Calculations on W5S6Se4 (Cm) with PET-OMat-S+D3(BJ) (machine-learned potential) yield a volume of 18.6 Å3/atom.